{"compound": "perovskite ScVO3", "system": "gap: own, wavelength: 589, thickness: 500", "method": "r²SCAN+U+rVV10 with independent particles and r²SCAN+U+rVV10's gap", "absorption coefficient at 589 nm [per μm]": 1.70, "theoretical maximum solar cell efficiency for a film 500 nm thick [%]": 28.6, "ion-clamped dielectric constant within the independent-particle approximation (IPA)": 6.35}
{"compound": "MgV2O5", "space_group": "Cmcm", "system": "gap: own, wavelength: 589, thickness: 500", "method": "r²SCAN+U with independent particles and r²SCAN+U's gap", "absorption coefficient at 589 nm [per μm]": 0.00, "theoretical maximum solar cell efficiency for a film 500 nm thick [%]": 12.4, "ion-clamped dielectric constant within the independent-particle approximation (IPA)": 4.15}